Simulation summary

When the Zn interstitial (Zn_i) in paratellurite (TeO2) is calculated with DFT (r2SCAN), the nearest-neighbour Zn–O distance, charge state +2 is 1.95 Å and the nearest-neighbour Zn–O distance, charge state 0 is 1.91 Å. We ran DFT (r2SCAN) on a Zn dopant on a Hf site (Zn_Hf) in Hf1 O4 Zr1 (space group Cmmm) (remark: this charge state isn't settled) and found that its nearest-neighbour Zn–O distance, charge state +1 is 1.92 Å, its off-center displacement of Zn (charge state +1) is 0.43 Å, its nearest-neighbour Zn–O distance, charge state -1 is 2.09 Å and its off-center displacement of Zn (charge state -1) is 0.09 Å. We ran DFT (r2SCAN) on a Zn dopant on a Ge site (Zn_Ge) in alpha-quartz GeO2 (space group P3121) and found that its nearest-neighbour Zn–O distance, charge state -1 is 1.86 Å, its off-center displacement of Zn (charge state -1) is 0.04 Å, its nearest-neighbour Zn–O distance, charge state -2 is 1.92 Å and its off-center displacement of Zn (charge state -2) is 0.15 Å. We ran hybrid DFT (HSE06) on the Zn interstitial (Zn_i) in sapphire (Al2O3) and found that its nearest-neighbour Zn–O distance, charge state +2 is 1.99 Å, its nearest-neighbour Zn–O distance, charge state 0 is 2.08 Å and its nearest-neighbour Zn–O distance, charge state -2 is 1.98 Å. When the Zn interstitial (Zn_i) in O2 Zr1 (space group Pca21) is calculated with DFT (r2SCAN), the nearest-neighbour Zn–O distance, charge state 0 is 1.97 Å. We ran DFT (r2SCAN) on a Zn dopant on a Be site (Zn_Be) in alpha-BeO and found that its nearest-neighbour Zn–O distance, charge state +1 is 1.84 Å, its off-center displacement of Zn (charge state +1) is 0.09 Å, its nearest-neighbour Zn–O distance, charge state -2 is 1.99 Å and its off-center displacement of Zn (charge state -2) is 0.18 Å. We ran DFT (r2SCAN) on the Zn interstitial (Zn_i) in B-Ta2O5 (remark: this charge state isn't settled) and found that its nearest-neighbour Zn–O distance, charge state +1 is 1.91 Å. When the Zn interstitial (Zn_i) in hexagonal La2O3 (space group P-3m1) is calculated with DFT (r2SCAN), the nearest-neighbour Zn–O distance, charge state +2 is 1.96 Å, the nearest-neighbour Zn–O distance, charge state -3 is 2.08 Å and the nearest-neighbour Zn–O distance, charge state -4 is 2.16 Å.